Simulation summary

At the HSEsol level, intermetallic Au6Cu5 (space group Immm) shows a theoretical band gap of 0.00 eV. According to HSE06, intermetallic Hf2Mn3Ga (space group P6_3/mmc) has a theoretical band gap of 0.00 eV.